Simulation summary

Compound & Symmetry & Case & Functional & Result \\
\hline
Al$_{2}$C$_{2}$Cr$_{2}$HfNb & P3m1, no. 156 & - & rSCAN & density of states within about 0.2 eV of the Fermi level 0.466 states/eV per atom \\
ordered Ge$_{0.5}$Sn$_{0.5}$O$_{2}$ & Pmn2$_{1}$, no. 31 & - & DFT (PBEsol) & volume 10.8 Å³/atom \\
Au$_{3}$Fe & C2/m, no. 12 & - & DFT (PBE) & formation energy 0.12 eV/atom \\
HfSeO & - & sheet, +2% biaxial strain in its plane & CHGNet 0.3.0+D3(BJ) (machine-learned potential) & energy relative to the unstrained cell 9.615 meV/atom; mean in-plane stress, positive in tension 2.119 N/m \\